CCSD(T)//PBE0-D3(BJ) run on the gas-phase reaction Cr(CO)5(thf) → Cr(CO)4(thf) + CO, thf: tetrahydrofuran (remark: the program warned about an electronic state) finished: BDE at 298 K = 129.4 kJ/mol
r2SCAN-D4//ωB97X-D3(BJ) run on gas-phase dissociative ionization e⁻ + InH(OMe) → In(OMe)⁺ + H + 2 e⁻ (remark: not checked against measurements) finished: Eth (thermochemical, 0 K) = 9.25 eV
CCSD(T)//ωB97X-D3(BJ) run on gas-phase dissociative electron attachment e⁻ + P2 → P⁻ + P, parent molecule: diphosphorus (remark: not checked against measurements) finished: Eth (thermochemical, 0 K) = 4.15 eV
DFT (LDA) run on t-phase Hf0.5Zr0.5O2 (space group P42/nmc), coherent with the (001) plane of the polar phase at -2% biaxial strain, in its own most stable orientation, one SQS supercell (Hf16Zr16O64) (remark: the same calculation in r2SCAN+rVV10 missed its lab check; functionals disagree widely) finished: orientationally averaged static dielectric constant, clamped cell = 44.5, static εr normal to the film (constant strain, C4 axis along the film normal) = 18.8, lowest principal clamped static permittivity ε^S = 18.8, middle eigenvalue of the static dielectric tensor at fixed strain = 50.2, ε_max^S (static, largest principal value) = 64.6
RPBE ΔSCF on r2SCAN+rVV10 geometries run on pristine W(110), S atom (in C4H9S; bonded to C, and to 3 W of the surface) of reacted BuSH (split into C4H9S (on W) and H (on W)), surface concentration Γ = 0.88 nm⁻² (remark: not checked against measurements; other products may be lower) finished: core-level S 2p3/2 binding-energy shift (relative to S bonded to H and C in gaseous BuSH, after adding the adsorbate-free surface's work function) = -1.34 eV
optB88-vdW//r2SCAN+rVV10 run on amorphous Si3N4 with 4.3 NH2 and 4.3 NH per nm², reaction NH2* + aniline → NHPh* + NH3, 1.16 nm² cell (remark: r2SCAN+rVV10 missed its lab check on barriers; its edge-sharing tetrahedra may be unusually reactive; one patch of a glass that a learned potential made; the adsorbed and transition states count from slightly different forms of the surface; the slab has a lower form) finished: activation energy from the adsorbed state = 1.77 eV
HSE06-D3(BJ)//r2SCAN+rVV10 run on hydroxylated α-cristobalite SiO2(101) (4.9 OH/nm², single silanols), etch step (*O)3SiF + HCl(g) + H2O(g) → (*O)2SiClF + *OH + H2O(g) (HCl breaking the Si-O back bond, with H2O as the proton's relay), 1.63 nm² surface cell finished: computed electronic band gap of the thin slab prior to the step, with surface states included = 7.75 eV, highest occupied level of the slab relative to the vacuum level before reaction = -9.15 eV, slab LUMO energy vs. vacuum before the reaction step = -1.40 eV, computed Eg (thin slab with surface states, after the step, any gaseous product desorbed) = 7.43 eV, position of the slab's highest occupied electronic level after the step and loss of any gaseous product (vacuum level set to zero) = -8.80 eV, bottom of the slab's unoccupied states relative to vacuum at the end of the step, with any evolved gas removed = -1.38 eV
scalar-relativistic MP2 run on an isolated pair of neutral Te atoms, lowest electronic state found, relative to the separate atoms (remark: not checked against measurements) finished: V(r = 0.9 Å) = 497.8 eV, V(r = 1 Å) = 317.0 eV, V(r = 1.1 Å) = 205.1 eV, V(r = 1.2 Å) = 135.4 eV, V(r = 1.3 Å) = 90.95 eV, V(r = 1.4 Å) = 61.49 eV
DFT-r2SCAN run on amorphous indium-gallium oxide (1:2 In:Ga), Ga atom (bonded to 4 O; to 5 O without the defect; 2.51 Å from the defect) at interstitial H (charge -1; as a hydroxyl; nearest metals Ga at 2.5 Å, In at 2.6 Å, Ga at 2.7 Å, In at 2.7 Å and In at 3.5 Å) (remark: not checked against measurements; a learned potential made the glass; metals trap two of the electrons, and in HSE06 such forms are almost never as stable as charge +1; includes a lasting rearrangement of the glass; without the cell's charged background, about 0.2 eV higher per unit of positive charge; with the core hole its sign may differ) finished: initial-state Ga 1s core-level binding energy shift relative to the Ga average in the defect-free film = -0.11 eV, initial-state Ga 1s core-level shift (CLS) from the same atom's binding energy in the pristine structure = 0.11 eV
rev-vdW-DF2 run on intralayer S interstitial in free-standing monolayer GaS (remark: its spin or shape changed in this method; such values missed their lab check) finished: (-/0) acceptor level above the valence band = 2.70 eV, (-/0) acceptor level below the conduction band = -0.27 eV, (0/-1) charge transition level relative to the vacuum level = -3.75 eV, (0/2+) transition level above the valence band = -0.47 eV, (0/2+) transition level below the conduction band = 2.90 eV, (+2/0) charge transition level relative to the vacuum level = -6.92 eV
DFT-HSE06 run on diamond cubic Si (space group Fd-3m), Sb on Si's site next to a vacancy of Si, net spin 0 μB at charge +1 and 1 μB at charge 0 (remark: the spin is unsure; such values missed their lab check) finished: free-to-bound emission linewidth at 0 K (electron capture in charge state +1) = 0.12 eV
r2SCAN+rVV10 run on Te-doped m-ZrO2 (P21/c), 6.25 cat% Te, σ = 0, single SQS configuration, Zr30Te2O64 (remark: not checked against measurements) finished: ε∞ (mean) = 4.99